First-principles data

Within PBEsol, Cd3S2Te (space group No. 44) is found to have a formation energy per atom of -0.53 eV per atom.

Ga2GeSe (space group No. 122) was studied in DD-r²SCANH, where its theoretical band gap equals 1.21 eV.